DFT results

NbNi4B2 in Cmmm, orthorhombic by r2SCAN meta-GGA -> formation energy -0.38 eV per atom
C6H6NNaO3S in P21/c, monoclinic by r2SCAN+rVV10 shifted to the HSE06 gap -> onset of direct absorption at 1 per μm 4.40 eV, calculated onset above band gap 0.27 eV, onset of direct absorption at 10 per μm 4.47 eV, direct absorption at 589 nm 0.00 per μm, efficiency of an ideal solar cell 0.5 μm thick by direct absorption 0.0 %
HfZrV4 in F222 by r2SCAN meta-GGA -> quadrupole coupling size (Zr) 39.9 MHz, highest NQR line (Zr) 11.9 MHz, field gradient Vzz (V) 4.27 ×10²¹ V/m², field gradient's asymmetry (V) 0.67, quadrupole coupling size (V) 5.36 MHz, highest NQR line (V) 1.09 MHz
Ag2MnTe3 in C2/c by r2SCAN+rVV10 -> sizes of spin moments (with spin-orbit coupling, Mn) 3.96 μB, sizes of spin moments (with spin-orbit coupling, Te) 0.13 μB, net spin moment (with spin-orbit coupling) 3.54 μB per formula unit
Zr3N4 in Pnma by r2SCAN meta-GGA -> electron density of states mass 4.6 m_e, effective density of conduction states at 300 K 2.5e+20 per cm³, distance to the next conduction band 0.00 eV, hole mass 0.86 m_e, hole density of states mass 0.88 m_e, effective density of valence states at 300 K 2.1e+19 per cm³
Rb3MgBr5 in I4/mcm, tetragonal by HSE06 hybrid DFT -> calculated least direct gap 5.07 eV, calculated band gap with spin-orbit coupling 4.85 eV
MnHfF6 in C2/m, monoclinic by r2SCAN+U+rVV10 shifted to the HSE06 gap -> onset of direct absorption at 1 per μm 6.56 eV, calculated onset above band gap 0.70 eV, onset of direct absorption at 10 per μm 8.25 eV, direct absorption at 589 nm 0.00 per μm, efficiency of an ideal solar cell 0.5 μm thick by direct absorption 0.0 %
YThAl6 in P-6m2, hexagonal by r2SCAN meta-GGA -> states at the Fermi level 0.17 per eV per atom